Ga5P4Sb in Imm2, (100) facet, film 6.0 angstroms in thickness
functional: HSE06@PBE
ionization energy: 5.6 eV

TaSTe in R3m, sheet, 2-layer-thick film
functional: LDA
DOS within ~0.2 eV of E_F: 0.955 states/eV per atom

alpha-quartz SiO2, (10-10) facet, film 11.4 angstroms in thickness
functional: HSE06
remark: doubtful: the cell's symmetry or starting geometry may have kept it from a lower structure
calculated bandgap energy: 4.3 eV
experiment: bulk SiO2 (quartz, P3121): band gap = 9.0 eV (approximate)

Cu in Fm-3m, (110) surface, 8.8 Å film
functional: PBEsol
mean nearest-neighbor separation: 2.468 Å
z_max − z_min of the slab's atomic positions: 7.411 Å
smallest interatomic separation: 2.453 Å

galena (PbS) in Fm-3m, (001) surface, 8.9 Å film
functional: LAK
ionization energy: 4.7 eV
experiment: PbS (Fm-3m): ionisation energy = 5 eV (photoemission threshold)

BiSi2TaO8 in I-4m2
functional: PBE
a-axis lattice constant: 6.867 Å
unit-cell parameter c: 6.012 Å
mass per unit volume: 6.725 g/cc
mean nearest-neighbor separation: 1.748 Å
smallest interatomic separation: 1.640 Å

HfZrO4 in I41/a
functional: PBEsol
mixing energy relative to HfO2 and ZrO2 in the P42/nmc structure: 0.761 meV/atom
maximum zone-centre vibrational frequency of the computational cell: 694.4 1/cm

omega-Zr in P6/mmm, (0001) facet, film 5.2 angstroms in thickness
functional: PBE
mean nearest-neighbor separation: 2.893 Å
z_max − z_min of the slab's atomic positions: 2.808 Å
smallest interatomic separation: 2.808 Å

rutile VO2 in P42/mnm, (100) facet, film 11.4 angstroms in thickness
functional: r²SCAN
remark: doubtful
DOS within ~0.2 eV of E_F: 0.649 states/eV per atom

BiPd in P63/mmc, (11-20) surface, 4.3 Å film
functional: PET-MAD-S 1.6 (machine-learned potential)
surface formation energy: 0.6 J/m2

MnP-type PdSi in Pnma, neutral Si vacancy, 32-atom cell
functional: r²SCAN
DOS within ~0.4 eV of E_F: 0.241 states/eV per atom

K5Cl3Br2 in Immm
functional: PBEsol
formation energy: -1.9 eV per atom